{"formula": "(001)-oriented Cd2P3Cl surface", "sg": "No. 15", "case": "film thickness 11.3 Å", "xc": "SevenNet-l3i5+D3(BJ) (machine-learned potential)", "surface energy γ [J/m^2]": 0.66}
{"formula": "4H-SiC", "case": "N substitutional on C (N_{C}) (site 1 of 2), dopant: N, 6.25%", "expt.": "undoped SiC (4H, P63mc): band gap 3.2 eV (300 K)", "xc": "GGA-PBEsol", "calculated widest band gap in the vicinity of the Fermi level [eV]": 1.674, "calculated E_LUMO − E_HOMO [eV]": 0.000}
{"formula": "Ti3MoAl8", "sg": "No. 44", "case": "neutral Ti vacancy defect (Vac_{Ti}) (site 1 of 3), 24-atom supercell", "xc": "GGA-PBEsol", "density of states within about 0.4 eV of the Fermi energy [states/eV per atom]": 0.523}
{"formula": "Nb3WTe6S2", "case": "sheet", "xc": "r2SCAN meta-GGA", "formation enthalpy [eV atom⁻¹]": -0.59}
{"formula": "Hf3CN2", "sg": "No. 164", "case": "neutral Hf vacancy defect (Vac_{Hf}) (next to 3 C and 3 N), 24-atom host supercell, chemical potentials taken from the elemental phases", "xc": "GGA-PBE", "E_f [eV]": 4.34}
{"formula": "Ag3In", "case": "(111) film, approx. thickness 10 Å, Li instead of the outermost Ag", "xc": "PBE+D3(BJ)", "density of states within about 0.2 eV of the Fermi energy [states/eV per atom]": 0.586}
{"formula": "BaCaSb4", "sg": "No. 6", "case": "Cd substitutional on Sb (Cd_{Sb}) (site 4 of 4), 1 of 16 replaced", "xc": "PW91", "density of states within about 0.4 eV of the Fermi energy [states/eV per atom]": 0.307}
{"formula": "VSi2", "sg": "P3112", "case": "Bi substituting for Si, 1 in 18", "xc": "GGA-PBE", "substitutional energy [eV]": 3.62}